Calculated properties

Within r2SCAN+rVV10, Mo cluster with 5 atoms on a free-standing MoS2 single layer containing V_S at one in 16 top S sites (lowest-energy isomer identified, without surface reaction) (remark: this method missed its lab check; each separated part has a vacancy of its own) is found to have a binding energy per atom relative to isolated adatoms (positive = bound) of 0.09 eV.

Ni(CO)4 on Ni/Si-terminated NiSi(111) in the presence of preadsorbed silicon (2.6 × 10¹⁴ atoms/cm²) (1.16 nm² surface supercell) was studied in rev-vdW-DF2, where its net QTAIM charge on the adsorbate equals -0.06 e, its change in work function due to adsorption equals -0.06 eV and its upper end of the adsorbate's harmonic vibrational spectrum equals 2097 1/cm.

Within r2SCAN+rVV10, the reaction S (adatom) + Si (top layer) → S (top layer) + Si (adatom) (an adatom's exchange into the top layer) on clean Si(001)-2×1 with −1.5% in-plane biaxial strain (surface cell area 2.29 nm²) (remark: a bare dimer is flat rather than buckled in some state) is found to have a zero-point energy correction to the activation energy of -0.04 eV and a zero-point correction to ΔE_rxn of -0.04 eV.

Within r2SCAN+rVV10, the reaction O-H* + In(acac)3 → O-In(acac)2* + Hacac (first ligand exchange) on hydroxylated bixbyite In2O3(111), with 3.4 bridging OH per nm² (1.78 nm² cell) (remark: this method missed its lab check on barriers) is found to have an overall kinetic barrier for reaction and desorption (largest cumulative climb between any state and a later one) of 1.63 eV.